Simulation summary

DFT (PBEsol) gives defect chalcopyrite ZnGa2Se4 a cell length a of 5.510 Å, a lattice constant c of 10.89 Å, a density of 5.229 g/cm^3, a mean nearest-neighbour (NN) spacing of 2.435 Å, a distance from gallium to the closest atom in its first coordination shell of 2.432 Å and a distance from gallium to the furthest atom in its first coordination sphere of 2.435 Å. In the lab, it shows a = 5.496, c = 10.99 Å (thiogallate) and a density of 5.21 g/cm³ (defect chalcopyrite, structure uncertain).
PBE+D3(BJ) gives W2Mo2S3Se5 (#156) ((0001) plane strained biaxially by +1.6%) a cell length a of 3.283 Å, a lattice constant c of 24.84 Å, a density of 7.525 g/cm^3, a mean nearest-neighbour (NN) spacing of 2.481 Å, a distance from tungsten to the closest atom in its first coordination shell of 2.427 Å and a distance from tungsten to the furthest atom in its first coordination sphere of 2.544 Å.
DFT (PBEsol) predicts that Cu2BiS3 (P21/c) has a cell length a of 6.812 Å, a unit-cell parameter b of 6.583 Å, a lattice constant c of 12.84 Å, a density of 5.705 g/cm^3, a mean nearest-neighbour (NN) spacing of 2.263 Å and an interaxial angle β in the conventional cell of 119.1 deg.
DFT (PBEsol) predicts that SnSiO4 (#4) ((010) plane strained biaxially by -1%) has a cell length a of 5.277 Å, a unit-cell parameter b of 4.247 Å, a lattice constant c of 7.729 Å, a density of 4.042 g/cm^3, a mean nearest-neighbour (NN) spacing of 1.744 Å and a distance from silicon to the closest atom in its first coordination shell of 1.623 Å.
DFT (PBE) predicts that Ti4Si3Ge (P2/m) has a cell length a of 4.362 Å, a unit-cell parameter b of 3.653 Å, a lattice constant c of 7.591 Å, a density of 4.796 g/cm^3, a mean nearest-neighbour (NN) spacing of 2.620 Å and an interaxial angle β in the conventional cell of 94.42 deg.
DFT (PBEsol) gives CoFe3 (P4/mmm) (-0.75% biaxial strain in the (001) plane) a cell length a of 2.775 Å, a lattice constant c of 5.673 Å, a density of 8.605 g/cm^3, a mean nearest-neighbour (NN) spacing of 2.419 Å, a distance from cobalt to the closest atom in its first coordination shell of 2.417 Å and a distance from cobalt to the furthest atom in its first coordination sphere of 2.417 Å.
DFT (PBE) gives Cu2PbGeSe4 (#82) a cell length a of 5.895 Å, a lattice constant c of 12.06 Å, a density of 5.730 g/cm^3, a mean nearest-neighbour (NN) spacing of 2.522 Å, a distance from copper to the closest atom in its first coordination shell of 2.454 Å and a distance from copper to the furthest atom in its first coordination sphere of 2.501 Å.
DFT (r2SCAN) gives titanium tin selenide (TiSnSe4) (#74) a cell length a of 7.267 Å, a unit-cell parameter b of 7.725 Å, a lattice constant c of 10.80 Å, a density of 5.285 g/cm^3 and a mean nearest-neighbour (NN) spacing of 2.606 Å.